Calculated properties

r2SCAN + SOC gives hole transport in BaSrAg$_2$As$_2$ [P$\bar{3}$m1, #164] (remark: The undoped crystal's own electrons and holes change the coefficient by 10 μV/K or more up to 10¹⁸ per cm³ at 600 K and up to 10¹⁹ at 900 K, and the second set's often at heavier doping and lower temperature too. Those values hang on the gap, and on giving electrons and holes the same relaxation time. r2SCAN usually makes a gap too narrow. HSE06 gives these bands a gap of 0.52 eV) a (S²σ/τ)_max at room temperature subject to abs(S) ≥ 100 μV/K of 4.2 ×10¹⁰ W/(m K² s).
r2SCAN + SOC gives hole transport in Sr$_2$TaN$_3$ [Cmc2$_1$, #36] a maximum power factor divided by relaxation time at room temperature of 9.7 ×10¹⁰ W/(m K² s), a maximum power factor divided by relaxation time at 600 K of 17 ×10¹⁰ W/(m K² s) and a maximum power factor divided by relaxation time at 900 K of 19 ×10¹⁰ W/(m K² s).
HSE06 + SOC gives electrons in Ca2ZnSi2O7 [P-421m] a maximum power factor divided by relaxation time at room temperature of 2.9 ×10¹⁰ W/(m K² s), a maximum power factor divided by relaxation time at 600 K of 7.8 ×10¹⁰ W/(m K² s) and a maximum power factor divided by relaxation time at 900 K of 14 ×10¹⁰ W/(m K² s).
HSE06 + SOC predicts that electrons in In4B6O15 [R3] has a maximum power factor divided by relaxation time at room temperature of 3.1 ×10¹⁰ W/(m K² s), a maximum power factor divided by relaxation time at 600 K of 8.4 ×10¹⁰ W/(m K² s) and a maximum power factor divided by relaxation time at 900 K of 15 ×10¹⁰ W/(m K² s).
r2SCAN + SOC gives electrons as charge carriers in RbAuTe [Pmma, #51] (remark: The undoped crystal's own electrons and holes change the coefficient by 10 μV/K or more up to 10¹⁸ per cm³ at 900 K, and the second set's often at heavier doping and lower temperature too. Those values hang on the gap, and on giving electrons and holes the same relaxation time. r2SCAN usually makes a gap too narrow. HSE06 gives these bands a gap of 1.40 eV) a maximum power factor divided by relaxation time at room temperature of 4.2 ×10¹⁰ W/(m K² s), a maximum power factor divided by relaxation time at 600 K of 11 ×10¹⁰ W/(m K² s) and a maximum power factor divided by relaxation time at 900 K of 19 ×10¹⁰ W/(m K² s).
r2SCAN + SOC predicts that electrons in Cu2In2Te3S [C2] (remark: The undoped crystal's own electrons and holes change the coefficient by 10 μV/K or more up to 10¹⁸ per cm³ at 600 K and up to 10¹⁹ at 900 K, and the second set's often at heavier doping and lower temperature too. Those values hang on the gap, and on giving electrons and holes the same relaxation time. r2SCAN usually makes a gap too narrow. HSE06 gives these bands a gap of 0.85 eV) has a maximum power factor divided by relaxation time at room temperature of 3.8 ×10¹⁰ W/(m K² s), a maximum power factor divided by relaxation time at 600 K of 13 ×10¹⁰ W/(m K² s) and a maximum power factor divided by relaxation time at 900 K of 26 ×10¹⁰ W/(m K² s).
HSE06 + SOC predicts that hole transport in Ba$_6$Te$_5$Se [C2/m, #12] has a maximum power factor divided by relaxation time at room temperature of 6.7 ×10¹⁰ W/(m K² s), a maximum power factor divided by relaxation time at 600 K of 20 ×10¹⁰ W/(m K² s) and a maximum power factor divided by relaxation time at 900 K of 33 ×10¹⁰ W/(m K² s).
r2SCAN + SOC gives hole transport in BaCa$_2$S$_3$ [P$\bar{3}$m1, #164] a (S²σ/τ)_max at room temperature subject to abs(S) ≥ 100 μV/K of 8.1 ×10¹⁰ W/(m K² s).
HSE06 + SOC predicts that electrons as charge carriers in orthorhombic CsPbBr$_3$ has a maximum power factor divided by relaxation time at room temperature of 8.5 ×10¹⁰ W/(m K² s), a maximum power factor divided by relaxation time at 600 K of 16 ×10¹⁰ W/(m K² s) and a maximum power factor divided by relaxation time at 900 K of 21 ×10¹⁰ W/(m K² s).
HSE06 + SOC gives electrons in C6H6KNaO7 [P-1] (remark: The electrons are so heavy that they may hop rather than move in bands, which the calculation assumes) a maximum power factor divided by relaxation time at room temperature of 3.6 ×10¹⁰ W/(m K² s), a maximum power factor divided by relaxation time at 600 K of 4.3 ×10¹⁰ W/(m K² s) and a maximum power factor divided by relaxation time at 900 K of 5.1 ×10¹⁰ W/(m K² s).
HSE06 + SOC gives electrons as charge carriers in Y$_3$Rh$_9$Sn$_3$Si$_2$ [P$\bar{6}$2m, #189] a maximum power factor divided by relaxation time at room temperature of 1.5 ×10¹⁰ W/(m K² s), a maximum power factor divided by relaxation time at 600 K of 5.1 ×10¹⁰ W/(m K² s) and a maximum power factor divided by relaxation time at 900 K of 8.5 ×10¹⁰ W/(m K² s).
r2SCAN + SOC gives electrons as charge carriers in SrSnS$_2$ [Cm, #8] (remark: The undoped crystal's own electrons and holes change the coefficient by 10 μV/K or more up to 10¹⁸ per cm³ at 900 K, and the second set's often at heavier doping and lower temperature too. Those values hang on the gap, and on giving electrons and holes the same relaxation time. r2SCAN usually makes a gap too narrow. HSE06 gives these bands a gap of 0.82 eV) a maximum power factor divided by relaxation time at room temperature of 5.3 ×10¹⁰ W/(m K² s), a maximum power factor divided by relaxation time at 600 K of 14 ×10¹⁰ W/(m K² s) and a maximum power factor divided by relaxation time at 900 K of 32 ×10¹⁰ W/(m K² s).
HSE06 + SOC gives electrons as charge carriers in HgCdOSe [Pca2$_1$, #29] a maximum power factor divided by relaxation time at room temperature of 0.79 ×10¹⁰ W/(m K² s), a maximum power factor divided by relaxation time at 600 K of 2.3 ×10¹⁰ W/(m K² s) and a maximum power factor divided by relaxation time at 900 K of 4.5 ×10¹⁰ W/(m K² s).
r2SCAN + SOC gives hole transport in AgInTeS$_4$ [Imma, #74] (remark: The undoped crystal's own electrons and holes change the coefficient by 10 μV/K or more up to 10¹⁸ per cm³ at 600 K and up to 10¹⁹ at 900 K, and the second set's often at heavier doping and lower temperature too. Those values, of which some even have their sign reversed, hang on the gap, and on giving electrons and holes the same relaxation time. r2SCAN usually makes a gap too narrow. HSE06 gives these bands a gap of 1.16 eV) a maximum power factor divided by relaxation time at room temperature of 25 ×10¹⁰ W/(m K² s), a maximum power factor divided by relaxation time at 600 K of 41 ×10¹⁰ W/(m K² s) and a maximum power factor divided by relaxation time at 900 K of 45 ×10¹⁰ W/(m K² s).
r2SCAN + SOC predicts that electrons as charge carriers in Cd$_2$TeS [R3m, #160] (remark: The undoped crystal's own electrons and holes change the coefficient by 10 μV/K or more up to 10¹⁸ per cm³ at 600 K and up to 10¹⁹ at 900 K, and the second set's often at heavier doping and lower temperature too. Those values hang on the gap, and on giving electrons and holes the same relaxation time. r2SCAN usually makes a gap too narrow. HSE06 gives these bands a gap of 0.59 eV) has a maximum power factor divided by relaxation time at room temperature of 1.2 ×10¹⁰ W/(m K² s), a maximum power factor divided by relaxation time at 600 K of 3.5 ×10¹⁰ W/(m K² s) and a maximum power factor divided by relaxation time at 900 K of 6.7 ×10¹⁰ W/(m K² s).
r2SCAN + SOC predicts that hole transport in ScOF [P2$_1$/c, #14] has a maximum power factor divided by relaxation time at room temperature of 28 ×10¹⁰ W/(m K² s), a maximum power factor divided by relaxation time at 600 K of 45 ×10¹⁰ W/(m K² s) and a maximum power factor divided by relaxation time at 900 K of 50 ×10¹⁰ W/(m K² s).
HSE06 + SOC gives electrons in BaAgTeF [P4/nmm] a maximum power factor divided by relaxation time at room temperature of 2.9 ×10¹⁰ W/(m K² s), a maximum power factor divided by relaxation time at 600 K of 12 ×10¹⁰ W/(m K² s) and a maximum power factor divided by relaxation time at 900 K of 30 ×10¹⁰ W/(m K² s).
DFT-HSE06 predicts that electrons as charge carriers in ErBi$_2$O$_4$I [P4/mmm, #123] has a maximum power factor divided by relaxation time at room temperature of 2.2 ×10¹⁰ W/(m K² s), a maximum power factor divided by relaxation time at 600 K of 6.1 ×10¹⁰ W/(m K² s) and a maximum power factor divided by relaxation time at 900 K of 11 ×10¹⁰ W/(m K² s).
HSE06 + SOC gives electrons as charge carriers in YBiSn$_2$O$_7$ [Imma, #74] a (S²σ/τ)_max at room temperature subject to abs(S) ≥ 100 μV/K of 3.2 ×10¹⁰ W/(m K² s).
HSE06 + SOC gives electrons as charge carriers in beta-AgBiSe$_2$ a (S²σ/τ)_max at room temperature subject to abs(S) ≥ 100 μV/K of 4.8 ×10¹⁰ W/(m K² s), a (S²σ/τ)_max at T = 600 K subject to abs(S) ≥ 100 μV/K of 14 ×10¹⁰ W/(m K² s) and a (S²σ/τ)_max at T = 900 K subject to abs(S) ≥ 100 μV/K of 38 ×10¹⁰ W/(m K² s).
HSE06 + SOC predicts that holes in chalcopyrite MgSiP2 [I-42d] has a (S²σ/τ)_max at room temperature subject to abs(S) ≥ 100 μV/K of 29 ×10¹⁰ W/(m K² s).
HSE06 + SOC predicts that mobile holes (h⁺) in rhombohedral LiNO₃ (lithium nitrate) [R-3c] has a maximum power factor divided by relaxation time at room temperature of 44 ×10¹⁰ W/(m K² s), a maximum power factor divided by relaxation time at 600 K of 55 ×10¹⁰ W/(m K² s) and a maximum power factor divided by relaxation time at 900 K of 57 ×10¹⁰ W/(m K² s).
r2SCAN + SOC gives holes in MgHfWO6 [P42nm] a maximum power factor divided by relaxation time at room temperature of 6.0 ×10¹⁰ W/(m K² s), a maximum power factor divided by relaxation time at 600 K of 15 ×10¹⁰ W/(m K² s) and a maximum power factor divided by relaxation time at 900 K of 24 ×10¹⁰ W/(m K² s).
HSE06 + SOC predicts that electrons as charge carriers in Sn$_3$TeS$_8$ [R$\bar{3}$m, #166] has a (S²σ/τ)_max at T = 900 K subject to abs(S) ≥ 100 μV/K of 28 ×10¹⁰ W/(m K² s).
r2SCAN + SOC gives electrons as charge carriers in Ba$_3$SiS$_5$ [I4/mcm, #140] a (S²σ/τ)_max at room temperature subject to abs(S) ≥ 100 μV/K of 5.7 ×10¹⁰ W/(m K² s).
HSE06 + SOC predicts that hole transport in Y$_3$InO$_6$ [R$\bar{3}$, #148] has a maximum power factor divided by relaxation time at room temperature of 17 ×10¹⁰ W/(m K² s), a maximum power factor divided by relaxation time at 600 K of 22 ×10¹⁰ W/(m K² s) and a maximum power factor divided by relaxation time at 900 K of 24 ×10¹⁰ W/(m K² s).
r2SCAN + SOC gives holes in Ba4Bi2O [P21/m] (remark: The undoped crystal's own electrons and holes change the coefficient by 10 μV/K or more up to 10¹⁸ per cm³ at 600 K and up to 10¹⁹ at 900 K, and the second set's often at heavier doping and lower temperature too. Those values hang on the gap, and on giving electrons and holes the same relaxation time. r2SCAN usually makes a gap too narrow. HSE06 gives these bands a gap of 0.61 eV) a maximum power factor divided by relaxation time at room temperature of 4.1 ×10¹⁰ W/(m K² s), a maximum power factor divided by relaxation time at 600 K of 9.3 ×10¹⁰ W/(m K² s) and a maximum power factor divided by relaxation time at 900 K of 12 ×10¹⁰ W/(m K² s).
HSE06 + SOC predicts that electrons as charge carriers in Na3As-type Li$_3$P has a maximum power factor divided by relaxation time at room temperature of 4.6 ×10¹⁰ W/(m K² s), a maximum power factor divided by relaxation time at 600 K of 13 ×10¹⁰ W/(m K² s) and a maximum power factor divided by relaxation time at 900 K of 23 ×10¹⁰ W/(m K² s).
HSE06 + SOC predicts that electrons as charge carriers in sodalite-type Cd$_4$Al$_6$O$_{12}$Te has a maximum power factor divided by relaxation time at room temperature of 2.5 ×10¹⁰ W/(m K² s), a maximum power factor divided by relaxation time at 600 K of 6.8 ×10¹⁰ W/(m K² s) and a maximum power factor divided by relaxation time at 900 K of 12 ×10¹⁰ W/(m K² s).
r2SCAN + SOC predicts that hole transport in PbZrO$_3$ [R$\bar{3}$c, #167] has a maximum power factor divided by relaxation time at room temperature of 12 ×10¹⁰ W/(m K² s), a maximum power factor divided by relaxation time at 600 K of 33 ×10¹⁰ W/(m K² s) and a maximum power factor divided by relaxation time at 900 K of 50 ×10¹⁰ W/(m K² s).
HSE06 + SOC gives hole transport in dehydroxylated pyrophyllite (Al$_2$Si$_4$O$_{11}$) [P$\bar{1}$, #2] (remark: The holes are so heavy that they may hop rather than move in bands, which the calculation assumes) a maximum power factor divided by relaxation time at room temperature of 5.4 ×10¹⁰ W/(m K² s), a maximum power factor divided by relaxation time at 600 K of 4.7 ×10¹⁰ W/(m K² s) and a maximum power factor divided by relaxation time at 900 K of 3.6 ×10¹⁰ W/(m K² s).
r2SCAN + SOC predicts that hole transport in Y$_2$Ag$_2$Te$_3$Se [Cm, #8] (remark: The undoped crystal's own electrons and holes change the coefficient by 10 μV/K or more up to 10¹⁸ per cm³ at 900 K, and the second set's often at heavier doping and lower temperature too. Those values hang on the gap, and on giving electrons and holes the same relaxation time. r2SCAN usually makes a gap too narrow. HSE06 gives these bands a gap of 1.23 eV) has a (S²σ/τ)_max at room temperature subject to abs(S) ≥ 100 μV/K of 2.4 ×10¹⁰ W/(m K² s) and a (S²σ/τ)_max at T = 600 K subject to abs(S) ≥ 100 μV/K of 7.9 ×10¹⁰ W/(m K² s).